First-principles data

Crystal & System & Method & Result \\
\hline
silicon (100)-(2×1) with a single hydrogen on each dimer atom & etch step (*Si)2SiF2 + HF(g) + H2O(g) → (*Si)SiF3 + *SiH + H2O(g) (HF breaking the Si-Si back bond, with H2O as the proton's relay; once the site has reacted with 1 HF), 1.18 nm² cell & r²SCAN+rVV10 & Si-F separation at the saddle point (bond formed in the reaction) 1.63 angstrom; O-H separation at the saddle point (bond formed in the reaction) 0.98 angstrom; Si-H separation at the saddle point (bond formed in the reaction) 1.95 angstrom; interatomic F-H distance in the activated complex (bond cleaved by the reaction) 2.64 angstrom; interatomic O-H distance in the activated complex (bond cleaved by the reaction) 1.12 angstrom; r‡(Si-Si), bond cleaved in the reaction 2.85 angstrom \\
(101) surface of α-cristobalite SiO$_2$ with a single-silanol density of 4.9 nm⁻² & etch step (*O)3SiF + PF3(g) → (*O)2SiF2 + *OPF2 (PF3 breaking the Si-O back bond), 1.63 nm² cell & r²SCAN+rVV10 & Si-F distance at the transition state (a bond that the reaction forms) 2.08 Å; O-P distance at the transition state (a bond that the reaction forms) 2.08 Å; fluorine–phosphorus separation in the transition state for the bond that breaks 1.83 angstrom; silicon–oxygen separation in the transition state for the bond that breaks 1.71 angstrom \\